At the PBEsol level, a neutral F interstitial in AcGaF6 in R-3m (24-atom cell) shows a total spin moment per cell of 1 μB and a maximum local spin moment of 0.370 μB.

According to r2SCAN, As substituting for Se (next to 4 Ca) in BaCa2MgSe4 in Cmcm (1 in 16) has a total spin moment per cell of 1 μB and a maximum local spin moment of 0.547 μB.

At the r2SCAN level, a Va_F^{0} center (site 1 of 3) in scandium manganese fluoride ScMnF5 in C2/c (28-atom host supercell) shows a total spin moment per cell of 19 μB and a maximum local spin moment of 4.344 μB.

According to PBEsol, a Va_Ca^{0} center (site 1 of 3) in calcium magnesium sulfide Ca5MgS6 in C2/m (36-atom host supercell) (remark: doubtful: the moment doesn't fit the electron count, so bands are partly filled on this k-mesh) has a total spin moment per cell of 0.688 μB and a maximum local spin moment of 0.094 μB.

According to r2SCAN, a Va_S^{0} center (site 1 of 2) in cesium scandium sulfide CsScS2 in R3m (28-atom host supercell) (remark: doubtful: the moment doesn't fit the electron count, so bands are partly filled on this k-mesh) has a total spin moment per cell of 1.017 μB and a maximum local spin moment of 0.074 μB.

At the r2SCAN+rVV10 level, a Va_Br^{0} center in CoTeBr in Pmmn (24-atom host supercell) (remark: doubtful) shows a total spin moment per cell of 1.648 μB.

According to AM05, a neutral In vacancy (site 1 of 2) in In2Ga3P4Sb in P1 (30-atom cell) (remark: doubtful) has a total spin moment per cell of 0.997 μB.

At the PBEsol level, Pd substituting for Al in zinc-blende AlP in F-43m (1 in 27) (remark: doubtful) shows a total spin moment per cell of 0.242 μB and a maximum local spin moment of 0.051 μB.

According to BEEF-vdW, a Ga_Si center (site 2 of 2) in zirconium titanium platinum silicide ZrTiPt2Si2 in P-4m2 (sublattice concentration 1/8) (remark: doubtful: the moment doesn't fit the electron count, so bands are partly filled on this k-mesh) has a total spin moment per cell of 0.767 μB and a maximum local spin moment of 0.191 μB.

According to PBEsol, a Va_In^{0} center (site 2 of 2) in zinc indium titanium oxide ZnIn2TiO6 in R3 (40-atom host supercell) has a total spin moment per cell of 3 μB and a maximum local spin moment of 0.361 μB.

At the AM05 level, a Va_As^{0} center in Cs4Au2AsBi in Amm2 (32-atom host supercell) (remark: doubtful) shows a total spin moment per cell of 0.266 μB and a maximum local spin moment of 0.028 μB.

According to WC, Co substituting for Sc in ScAlO3 perovskite in Pnma (1 in 8) has a total spin moment per cell of 4 μB and a maximum local spin moment of 2.887 μB.

According to PBEsol, In substituting for Ge (site 1 of 3) in a sheet of Ge4SSe3 (1 in 16) (remark: doubtful) has a total spin moment per cell of 0.500 μB and a maximum local spin moment of 0.070 μB.

According to PBEsol, a Ga_Zn center (site 5 of 7) in cadmium zinc telluride CdZn7Te8 in P3m1 (sublattice concentration 1/21) (remark: doubtful) has a total spin moment per cell of 0.250 μB and a maximum local spin moment of 0.058 μB.

According to SCAN+rVV10, a Na_Ca center (site 2 of 2) in calcium bismuth oxide CaBiO3 in R3 (with 25% sodium) has a total spin moment per cell of 1 μB and a maximum local spin moment of 0.173 μB.

According to r2SCAN, O substituting for P (next to 4 In) in In2Ga5P3Sb4 in Cm (1 in 9) (remark: doubtful) has a total spin moment per cell of 0.106 μB and a maximum local spin moment of 0.009 μB.